First-principles data

Formula; Space group; Theory; Alloy formation enthalpy from the R3̄m parent compounds InSbTe₂ and InAlTe₂ [meV per atom]
monoclinic ordered In₁.₅Al₀.₅SbTe₃; C2/m; HSEsol; 11.13